DFT results

[r2SCAN] fluorite calcium fluoride, (F_i–Y_Ca) defect complex, charge 0, atom: Y with 9 F at 2.27 to 2.37 Å, part of the defect: ground-state q_Bader(Y) = 2.40 e
[r2SCAN] C-type yttria, (v_O–Al_Y) defect complex, charge 0, on the Y site with 6 O at 2.25 to 2.33 Å, atom: Y with 5 O at 2.22 to 2.30 Å, 2.3 Å from the defect: ground-state q_Bader(Y) = 2.05 e, Y Bader charge variation ΔQ with respect to the perfect lattice = -0.15 e
[r2SCAN] platinum (Pt) (space group Fm-3m, cubic), substitutional Y solute on the Pt site at a coherent (111) twin boundary: Bader charge of Y at the site nearest the fault plane = 1.76 e, d_min(Y–X) at the site nearest the fault plane, X = any neighboring atom = 2.827 Å, QTAIM charge of Y at a site remote from the fault = 1.75 e, shortest interatomic distance to Y at a site far from the fault = 2.814 Å, ΔV_rel at a site remote from the fault plane = 7.5 Å^3
[r2SCAN] Y on Ta's site in amorphous Ru37Ta37N26, mean over sites (remark: a learned potential made the glass): net atomic charge of Y from Bader analysis = 1.77 e, V_Bader(Y) = 13.3 Å^3, magnetic moment on Y = 0 μ_B, d_min(Y–X), X = any neighbouring atom = 2.24 Å